| formula | space group | system | method | average Mössbauer isomer shift (IS) referenced to CaSnO3 or SnO2 [mm/s] |
|---|---|---|---|---|
| monoclinic Ca3La2Sn4 | P2_1/c, No. 14 | 119Sn Mössbauer parameters | r2SCAN | 1.89 |